First-principles data

CH₃OH/Ru(101̄5) precovered with dmpd at a density of 1.2 nm⁻², 1.69 nm² cell, dmpd: 2,4-dimethylpentadienyl by rev-vdW-DF2 (remark: this method missed its lab check on clean surfaces) => adsorption energy E_ads (negative = bound) -0.95 eV
MoCl₄ adsorbed on the Mo(110) surface precovered with 10.7 × 10^14 CO/cm², 1.12 nm² cell by RPBE//rev-vdW-DF2 (remark: the same calculation in rev-vdW-DF2 missed its lab check on clean surfaces; it may split as it lands; a ligand has nearly left the adsorbed molecule) => adsorption energy E_ads (negative = bound) 1.16 eV
CO2 adsorbed on fluorinated wurtzite ZnO(10-10), with 11.9 F per nm², coverage 0.75 per nm², intact by rev-vdW-DF2//r²SCAN+rVV10 (remark: not checked against measurements; the surface is metastable, as it has a lower form) => adsorption energy (negative if bound) -0.21 eV
NO on aminated monoclinic HfO₂(001) bearing 3.8 nm⁻² bridging NH₂ and 3.8 nm⁻² bridging OH, coverage 0.95 per nm², intact by rev-vdW-DF2//r²SCAN+rVV10 (remark: not checked against measurements; the surface is metastable, as it has a lower form) => adsorption energy (negative if bound) -0.39 eV
SiCl₄ on the Ni-terminated (100) surface of δ-Ni₂Si (axes b < a < c) bearing 2.9 CH₂CHCH₂ species per nm², 1.05 nm² cell by rev-vdW-DF2 (remark: this method missed its lab check on clean surfaces) => adsorption energy E_ads (negative = bound) -0.48 eV
SiF4 adsorbed on bare bixbyite In2O3(111), coverage 0.56 per nm², intact by RPBE-D3//r²SCAN+rVV10 (remark: not checked against measurements; at best metastable, as a reacted form is lower in r2SCAN+rVV10) => adsorption energy (negative if bound) -0.71 eV
SiHCl₃ on Si-precovered (7.9 nm⁻²), Si-terminated TaSi₂(101̄2), 1.53 nm² cell by r²SCAN+rVV10//rev-vdW-DF2 (remark: the same calculation in rev-vdW-DF2 missed its lab check on clean surfaces) => adsorption energy E_ads (negative = bound) -0.48 eV
WCl5 adsorbed on Si0.5Ge0.5(100), with OH on each dimer's Si and H on its Ge, on alternate sides of the row, coverage 0.82 per nm², intact by rev-vdW-DF2//r²SCAN+rVV10 (remark: not checked against measurements; the gap nearly closes, so it's sensitive to the cell and method; one random arrangement of the alloy) => adsorption energy (negative if bound) -1.23 eV
Hf(NMe2)4 adsorbed on AlN(0001), with OH on three in four of the top Al atoms and H2O on the rest, coverage 1.00 per nm², intact by HSE06-D3//r²SCAN+rVV10 (remark: not checked against measurements; the slab has an unscreened polarization field; the surface is metastable, as it has a lower form; at best metastable, as a reacted form is lower in r2SCAN+rVV10) => adsorption energy (negative if bound) -1.17 eV
CO on the clean SrO-terminated tetragonal SrTiO₃(001) surface, coverage 0.83 per nm², intact by rev-vdW-DF2//r²SCAN+rVV10 (remark: the real surface's reconstruction is left out; a bond of the surface opens) => adsorption energy (negative if bound) -1.07 eV
AlF₂I* on Al-terminated Ni₂Al₃(101̄1) by r²SCAN+rVV10//rev-vdW-DF2 (remark: the same calculation in rev-vdW-DF2 missed its lab check) => adsorption energy E_ads (negative = bound) -2.89 eV, formation energy w.r.t. Al(s) + HF(g) + HI(g) + H₂(g) -6.36 eV
Hf(NMe2)4 adsorbed on bare Au(111), coverage 0.86 per nm², intact by rev-vdW-DF2 (remark: the same calculation in r2SCAN+rVV10 missed its lab check; the real surface's reconstruction is left out) => adsorption energy (negative if bound) -1.55 eV